Simulation summary

Compound & Space group & Case & Functional & Remark & Result \\
\hline
Heusler FeCo2Ge & Fm-3m & - & r²SCAN & doubtful & near-Fermi-level density of states (DOS, window half-width ≈ 0.2 eV) 0.154 states/eV per atom; spin polarization around the Fermi energy 93.35 % \\
Au2PdInSn4 & P2/m, No. 10 & +0.75% biaxial strain in the (001) plane & WC & - & near-Fermi-level density of states (DOS, window half-width ≈ 0.2 eV) 0.430 states/eV per atom \\
LaC6 & Pm-3m, No. 221 & - & r²SCAN & - & near-Fermi-level density of states (DOS, window half-width ≈ 0.2 eV) 0.341 states/eV per atom \\
HfCrN2 & P3m1 & - & r²SCAN & not the ground state & near-Fermi-level density of states (DOS, window half-width ≈ 0.2 eV) 0.513 states/eV per atom; average band velocity magnitude at E_F 3.798 10⁵ m/s; spin polarization around the Fermi energy 22.94 %; largest on-site spin moment 2.803 Bohr magnetons \\